Simulation summary

r2SCAN ΔSCF gives a defect pair of a substitutional W impurity at the In site and an In vacancy in monoclinic IGZO (space group P2/m) (Ga and Zn ordered in rows, charge 0, on the In site with 6 O at 2.15 to 2.21 Å and the In site with 6 O at 2.17 to 2.23 Å, atom: W with 6 O at 1.83 to 2.17 Å, part of the defect) (remark: such values missed their lab check, which had only other elements) an initial-state contribution to the W 4f core-level shift relative to substitutional W on the Ga site in charge state +3 of -1.09 eV.